DFT results

## Bi2O3 (bismuth trioxide) (P-421c)
r2SCAN+rVV10 results
modulus of rigidity (G): 34 GPa
tensile modulus: 80 GPa
lab value: Bi2O3 (β (tetragonal)): Young's modulus 90 GPa (490 nm film on fused quartz, (021) oriented, nanoindentation)

## O8 Pd3 Sn1 (P2)
DFT-r2SCAN results
modulus of rigidity (G): 91 GPa
tensile modulus: 239 GPa

## Ir1 Ru1 Sb5 Te1 (C2/m)
DFT-r2SCAN results
modulus of rigidity (G): 66 GPa
tensile modulus: 163 GPa

## Ag1 S2 Y1 (P-3m1)
r2SCAN+rVV10 results
modulus of rigidity (G): 16 GPa
tensile modulus: 44 GPa

## WReB4 (Pmma)
DFT-r2SCAN results
modulus of rigidity (G): 277 GPa
tensile modulus: 653 GPa

## Ge4 Mo3 Zr2 (P21/c)
DFT-r2SCAN results
modulus of rigidity (G): 84 GPa
tensile modulus: 218 GPa

## Bi1 F8 Rb2 Sb1 (P21)
DFT-r2SCAN results
modulus of rigidity (G): 15 GPa
tensile modulus: 39 GPa

## Ge2 N5 Ti2 (P-3m1)
DFT-r2SCAN results
modulus of rigidity (G): 80 GPa
tensile modulus: 192 GPa

## Bi6 Br2 La1 Sr7 (P4/mmm)
r2SCAN+rVV10 results
modulus of rigidity (G): 13 GPa
tensile modulus: 35 GPa

## ZrTeSe (P3m1)
r2SCAN+D4 results
modulus of rigidity (G): 19 GPa
tensile modulus: 46 GPa

## MgZnS2 (P-4m2)
r2SCAN+rVV10 results
modulus of rigidity (G): 26 GPa
tensile modulus: 69 GPa

## gamma-Bi2MoO6
DFT-r2SCAN results
modulus of rigidity (G): 46 GPa
tensile modulus: 103 GPa